Computed values

* HfN (space group Fm-3m), C on N's site at the coherent twin boundary through the cations on (111): RPBE on r2SCAN geometries (remark: not checked against measurements; the reference site may not be converged) segregation energy at the site closest to the fault plane (negative = bound) 0.130 eV, E_seg at the most stable site near the fault, negative for binding -0.025 eV